Computed values

Calculations on an O atom (bonded to 1 In, 1 Ga and 1 Zn; 3.01 Å from the defect) at an O vacancy holding one H (charge +1; as H on metal; the missing O was bonded to 2 In and 1 Ga; nearest metals Ga at 1.9 Å, In at 2.1 Å, In at 2.5 Å, Ga at 3.3 Å and In at 3.7 Å) in amorphous InGaZnO4 of low density (4.75 g/cm³) with r2SCAN (remark: such values missed their lab check; a learned potential made the glass) yield a quadrupole coupling C_Q of ¹⁷O of 5.77 MHz and a field-gradient asymmetry η of 0.35.